When rhombohedral CoPtAl2 (R3) is calculated with BEEF-vdW (remark: doubtful: it includes the strain energy of another functional's geometry), the energy relative to the ordered P21 structure is -1.884 meV atom⁻¹.